Calculated properties

Na2In2Se3S [Cm]; PBEsol (remark: doubtful); directionally averaged hole effective mass (harmonic mean): 0.633 m_e
CsAu [Pm-3m], -2.4% uniaxial strain along [001]; r²SCAN; directionally averaged hole effective mass (harmonic mean): 0.177 m_e
c-BAs, +3% biaxial strain in the (001) plane; LDA; directionally averaged hole effective mass (harmonic mean): 0.222 m_e; E_strained − E_unstrained: 22.63 meV atom⁻¹; mean biaxial stress (tension positive): 8.710 GPa
HfSiC2 [P3m1]; GLLB-SC; directionally averaged hole effective mass (harmonic mean): 1.898 m_e